Calculated properties

MACE-MPA-0 (machine-learned potential) gives intermetallic Au$_{9}$Cd$_{3}$Sn$_{2}$Pb (R3) (remark: doubtful: the cell and its end members may not have kept one structure) an alloy formation enthalpy from the P3m1 parent compounds Au$_{3}$CdPb and Au$_{3}$CdSn of -1.413 meV per atom.